First-principles data

Crystal  Symmetry  Case  experimental value  Functional  Remark  Result
RbNa$_4$PbSb  R3m  -  -  r²SCAN  -  magnetic moment 0.00 Bohr magnetons per atom
NaRhF4  Cmmm  -  -  r2SCAN+rVV10  -  ρ 4.33 g/cm3; cohesive energy 3.97 eV atom⁻¹
Y5Ge3  P63/mcm  -  density 5.57 g/cm³ (Mn5Si3 type, X-ray diffraction)  GGA-PBEsol  -  ρ 5.65 g/cm3; electronic DOS g(E$_F$) 0.53 per eV per atom
Li3BN2  C2/c  -  -  r2SCAN+rVV10  -  wavenumber of the softest optical phonon 139 cm-1; frequency of the highest optical mode at the Γ point (LO–TO splitting included) 1834 cm-1; combined spectral width of the hyperbolic regions 476 cm-1
InZrS$_2$  P6$_3$/mmc  -  -  r²SCAN  -  atomic volume 23.7 Å³ per atom
Hf$_3$PdH$_2$  Pmmm  -  -  r²SCAN  -  ρ 12.52 g/cm3; energy relative to competing phases 34 meV atom⁻¹; electronic DOS g(E$_F$) 0.61 per eV per atom
MgRhTe  F-43m  -  -  phonons alone in r2SCAN, at 300 K  -  r2SCAN electron mean free path at room temperature 6.1 nm
Na1 Nb1 Te2  R3m, No. 160  -  -  an independent-particle absorption spectrum (r2SCAN+rVV10, shifted to G0W0's gap)  on G0W0's gap  optical birefringence at 1064 nm 2.214; RI at 1064 nm 4.81
beta-cadmium indium selenide  I$\bar{4}$  -  -  r2SCAN+rVV10  -  total (electronic + ionic) dielectric constant 10.1
tin(II) chloride fluoride  Pnma  -  -  rev-vdW-DF2  -  magnetic moment 0.00 Bohr magnetons per atom
MgBeBr$_4$  C2/m  -  -  r2SCAN, of the electrons alone  -  birefringence Δn 0.085; refractive index 1.789
petedunnite (CaZnSi2O6)  C2/c  -  -  HSE  -  calculated smallest direct band-gap energy E$_g$,dir 6.40 eV
LiGa$_3$  I4/mmm  spin polarisation off  -  r²SCAN  -  atomic volume 16.1 Å³ per atom
RbPt$_3$B  P6/mmm  -  -  r²SCAN  -  atomic volume 16.4 Å³ per atom
Li$_2$Pd$_2$Sb  R$\bar{3}$m  -  -  GGA-PBE  -  magnetic moment 0.00 Bohr magnetons per atom
Hf$_2$Pb  I4/mmm  -  -  GGA-PBEsol  -  atomic volume 22.4 Å³ per atom
BaAgH$_2$  P4/mmm  -  -  the learned potential PET-MAD, at its own relaxed structure and not DFT's  -  mean atomic volume of the MLFF-optimized structure 16.55 Å³ per atom; formation energy ΔE$_f$ with structures relaxed and evaluated by a machine-learned interatomic potential -0.318 eV atom⁻¹; ML-potential decomposition energy (negative if stable, all structures relaxed with the same potential) 173 meV atom⁻¹
KCu2NbSe4  Ama2  -  -  r²SCAN  -  high-frequency dielectric constant 5.94
YThP$_2$  I4$_1$/amd  -  -  r²SCAN  -  electrical resistivity of a square nanowire 8 nm wide at room temperature (r2SCAN) 26.7 micro-ohm cm
CsLuS$_2$  R$\bar{3}$m  -  -  HSE  -  calculated VBM–CBM gap 3.01 eV
SrPbSeS  R3m  -  -  r2SCAN+rVV10  -  atomic volume 28.3 Å³ per atom
K2 Li1 O8 Rb1 S2  P$\bar{3}$m1, No. 164  element: Li  -  a learned potential, harmonic, on a structure that the potential relaxed and DFT didn't  -  frequency of the softest zone-centre optic mode with a machine-learning interatomic potential (negative when imaginary) 72 cm-1; ω$_{max}$(Γ) (MLIP, no LO-TO splitting) 1224 cm-1; lowest phonon frequency at cell-doubling wavevectors from a machine-learning potential (negative if imaginary) 23 cm-1; largest imaginary phonon frequency from a machine-learning potential (given as negative, 0 if none) 0 cm-1; maximum phonon frequency (machine-learning potential) 1248 cm-1; average vibrational frequency calculated with a machine-learned force field 425 cm-1
Y3HgInCl12  Cm  -  -  r2SCAN+rVV10  -  calculated Kane energy at the minimum direct band gap 0.01 eV
LuHfN$_2$  I4$_1$/amd  -  -  r²SCAN  -  magnetic moment 0.00 Bohr magnetons per atom